Simulation summary

[r2SCAN meta-GGA] Sc5S7 (C2/m), (31-1) face: electron work function = 3.59 eV
[r2SCAN meta-GGA] BaRh2Ga2 (Fddd), (133) face: electron work function = 3.58 eV
[r2SCAN meta-GGA] SrLa2Ga6 (P6/mmm), (11-26) face: electron work function = 3.52 eV
[r2SCAN+rVV10] PrPd2Sn4 (Cmcm), (510) face: electron work function = 4.18 eV
[r2SCAN meta-GGA] NbPd6Au (P4/mmm), (113) face: electron work function = 4.89 eV
[r2SCAN meta-GGA] Zr2Pd2Au (Cmcm), (010) face: electron work function = 4.08 eV
[r2SCAN meta-GGA] BiSc3Te2 (R-3m), (01-18) surface: electron work function = 3.39 eV
[r2SCAN meta-GGA] MnPd3Ge2 (Pnma), (001) face: electron work function = 4.87 eV